Simulation summary

scandium sesquisulfide (R-3, rhombohedral), at 600 K by r²SCAN → lattice thermal conductivity 2.9 W/(m K), isotopically pure lattice thermal conductivity 2.9 W/(m K), lattice thermal conductivity in 100 nm grains 2.2 W/(m K), lattice thermal diffusivity 1.6 mm²/s, isochoric heat capacity 1.85 MJ/(m³ K), heat capacity weighted anharmonic linewidth percent of frequency 3.2
Ni2PdF6 (P-31m, trigonal), at 300 K by r2SCAN+U → frequency below which heat is carried (50%) 65 cm-1, frequency below which heat is carried (90%) 157 cm-1
Ba3Sr2CaO6 (C2/m, monoclinic) by r²SCAN → rms displacement at 298 K (Ba, a) 0.089 Å, rms displacement at 298 K (Ba, b) 0.089 Å, rms displacement at 298 K (Ba, c) 0.094 Å, rms displacement at 298 K (Sr, a) 0.087 Å, rms displacement at 298 K (Sr, b) 0.086 Å, rms displacement at 298 K (Sr, c) 0.081 Å
Sb2Te2S (R-3m, rhombohedral), electrons by r2SCAN with spin–orbit coupling (remark: The undoped crystal's own electrons and holes change the coefficient by 10 μV/K or more up to 10¹⁸ per cm³ at 300 K, up to 10¹⁹ at 600 K and up to 10¹⁹ at 900 K, and the second set's often at heavier doping and lower temperature too. Those values hang on the gap, and on giving electrons and holes the same relaxation time. r2SCAN usually makes a gap too narrow. HSE06 gives these bands a gap of 0.15 eV) → Seebeck coefficient at 600 K (doping 1e+18 per cm³) -93 μV/K, Seebeck coefficient at 600 K (doping 1e+19 per cm³) -177 μV/K, Seebeck coefficient at 600 K (doping 1e+20 per cm³) -103 μV/K